{"formula": "adsorbate-free wurtzite-structure ZnO(10-10)", "case": "ordered monolayer of the carboxylic acid C13H23F3O2 (R-COOH → RCOO* + H*, R = 12,12,12-trifluorododecyl, H* on a surface anion)", "xc": "optB88-vdW on rev-vdW-DF2 geometries", "remark": "not checked against measurements; a small difference, which magnifies errors", "grafting energy per additional molecule between grafting densities of 2.39 and 2.98 nm⁻² (negative = favourable) [eV]": -4.1, "grafting energy per additional molecule between grafting densities of 2.98 and 3.98 nm⁻² (negative = favourable) [eV]": -2.8}